Formula & Case & Theory & Remark & Result \\
\hline
a-InGaZnO$_4$ with 6.9 surface OH sites per nm² & band of the symmetric C-H stretch of CH2 bonded to C and N (2 modes per cell) at the reacting site before the step O-SiH2(NEt2)* + H2O → O-SiH2(OH)* + HNEt2 (earlier: SiH2(NEt2)2 binds at O-H and loses NEt2 as HNEt2), 1.2 nm² surface cell & DFT (PBEsol) & such values missed their lab check in r2SCAN+rVV10; one small patch, and a learned potential made the glass & intensity-weighted harmonic frequency ΣI_iω_i/ΣI_i 2916 cm^-1 \\
amorphous SiO2 with 4.1 OH per nm² & band of the antisymmetric Si-O stretch of O bonded to two Si (mixed with the Si-O stretch of OH bonded to Si; bend of OH bonded to Si; the lower in wavenumber of 2 such; 2 modes per cell) at the reacting site after the step O-H* + O-Si(nPr)Cl2* → (O)2Si(nPr)Cl* + HCl (earlier: Si(nPr)Cl3 binds at O-H and loses Cl as HCl), 1.5 nm² cell & rev-vdW-DF2 & such values missed their lab check in r2SCAN+rVV10; one small patch, and a learned potential made the glass; the product may have lower forms & intensity-weighted harmonic frequency ΣI_iω_i/ΣI_i 921 cm^-1 \\
zinc-blende BAs & C-for-As substitution paired with a C-for-As substitution, charge 0, Cs symmetry, local vibrational mode: the highest of 12 found about its light atoms, mainly a stretch of B-C & r2SCAN meta-GGA & the structure may be metastable in r2SCAN; a nearby empty level may soften the modes too much; further local modes may be missing & harmonic vibrational wavenumber 948 cm^-1; harmonic vibrational frequency (64-site supercell, single k-point) 924 cm^-1; ω$_{harm}$ (both defect ¹²C → ¹³C) 928 cm^-1; harmonic vibrational wavenumber after ¹¹B → ¹⁰B isotope substitution at a site 1.59 Å from the C of the defect 968 cm^-1 \\
pristine Ir(111) & band of the skeletal bend at CH bonded to two C and Ir (mixed with the antisymmetric Ir-C stretch of CH bonded to two C and Ir; the 3rd highest in wavenumber of 4 such; one mode per cell) at the reacting site after the step RuCp2 → Ru(C5H5)* + C5H5*, 1.0 nm² surface cell & r²SCAN+rVV10 & such values missed their lab check in r2SCAN+rVV10; the product may have lower forms & ω$_{harm}$ 605 cm^-1; harmonic frequency of the deuterated isotopologue (D replacing H) 532 cm^-1 \\
4H-SiC & O interstitial paired with a Sc-for-Si substitution, 4H polytype, charge 0, Cs symmetry, local vibrational mode: the 2nd highest of 2, mostly of atoms other than the defect's O & RPBE at r²SCAN's lattice & may lie within the host's longitudinal optical band & harmonic vibrational wavenumber 975 cm^-1 \\
hydroxylated monoclinic HfO$_2$($\bar{1}$11) slab carrying 2.3 bridging and 2.3 terminal OH groups per square nanometer & band of the bend of OH bonded to Al and Hf (the higher in wavenumber of 2 such; one mode per cell) at the reacting site after the step O-H* + AlMe3 → O-AlMe2* + CH4, 1.3 nm² surface cell & r²SCAN+rVV10 & such values missed their lab check in r2SCAN+rVV10; the product may have lower forms & ω$_{harm}$ 967 cm^-1; harmonic frequency of the deuterated isotopologue (D replacing H) 736 cm^-1 \\
hydroxylated α-Al2O3(0001), with 15.3 bridging OH per nm² & band of the rock of CH3 bonded to Al (the 2nd highest in wavenumber of 3 such; 4 modes per cell) at the reacting site after the step O-SiMe3* + Al2Me6 → O-Al2Me5* + SiMe4 (earlier: SiMe3(NMe2) binds at O-H and loses NMe2 as HNMe2), 1.4 nm² cell & DFT (PBEsol) & such values missed their lab check in r2SCAN+rVV10; the product may have lower forms & intensity-weighted harmonic frequency ΣI_iω_i/ΣI_i 714 cm^-1 \\
Ru(0001) with hcp-site O at one-quarter-monolayer coverage in a (2×2) arrangement & band of the symmetric Ru-C stretch of CH3 bonded to three Ru (one mode per cell) at the reacting site after the step AlMe3 → AlMe2* + Me*, 1.0 nm² surface cell & DFT (PBEsol) & such values missed their lab check in r2SCAN+rVV10; the product may have lower forms & ω$_{harm}$ 393 cm^-1 \\